Compound; System; Method; Remark; Result
interstitial O near SiO₂-covered polar faces of GaN; 0.1 Å into the GaN from interface 1, the Ga face, (0001), of GaN against SiO2, bonded to 2 Si at charge 0, bonded to 2 Ga at charge -2; HISS; "one site in one model; the defect moves or rebonds away from this site; the same calculation in HSE06 missed its lab check"; (0/-1) charge transition level above the VBM of GaN 2.61 eV
N vacancy with added F near the Al₂O₃/GaN(0001) interface; 4.1 Å into the GaN from interface 1, the Ga face, (0001), of GaN against Al2O3; r²SCAN; "one site in one model; the same calculation in HSE06 missed its lab check"; (+2/0) charge transition level above the VBM of GaN 2.00 eV